| crystal | case | theory | remark | +3/+2 CTL relative to the ZnO VBM [eV] | +3/+1 CTL relative to the ZnO VBM [eV] |
|---|---|---|---|---|---|
| Sn on Zn's site with added H near the interface of amorphous Al2O3 on ZnO(11-20) | 2.3 Å into the ZnO from interface 1 | r2SCAN | one site in one model; one charge is only metastable; the same calculation in HSE06 missed its lab check | 1.79 | 1.31 |